Simulation summary

Calculations on Pt5Au intermetallic (P4/mmm, no. 123) with hybrid DFT (HSE06) yield a mean atomic volume of 15.5 Å^3/atom. Calculations on LaAlS2 (Pm) with DFT-PBEsol yield a mean atomic volume of 21.4 Å^3/atom.